Calculated properties

InGaZnO₄ (amorphous, low density, 4.75 g/cm³), O atom (neighbours Ga at 1.84 Å (which has 4 O), Zn at 2.02 Å (4 O), In at 2.09 Å (6 O)), defect-free, quenched sample 3, 1 eV broadening, energy scale calibrated to ZnO's measured peak / r2SCAN with a full core hole (remark: such values missed their lab check; a learned potential made the glass) / leading-edge position of the O K-edge XAS at σ_abs = 0.25 Mb: 531.71 eV / centroid energy of the O K-edge absorption spectrum between 528 and 548 eV: 538.69 eV / location of the 1st of 4 maxima in the O K-edge absorption cross-section: 533.1 eV / photon energy of O K-edge absorption peak 2 of 4: 536.8 eV / O K-edge absorption peak energy (3rd of 4 peaks): 540.3 eV / X-ray absorption peak energy Ep (O K edge, 4th of 4 peaks): 544.8 eV